At the r²SCAN+SOC level, the (100) surface of AgAuPdY (I-4m2) (4.2-Å-thick slab) shows a work function of 4.01 eV.

At the TM level, a slab model of the (001) surface of NiMoB2 (thickness ≈ 13 Å, indices referred to the ordered cell) shows a work function of 4.59 eV.

At the r²SCAN level, the (001) surface of Ru5Ir6Co (Immm) (17.0 Å film) shows a work function of 5.21 eV.

According to r²SCAN, the (10-10) surface of ZnCuY (P-62m) (18.3-Å-thick slab) has a work function of 3.22 eV.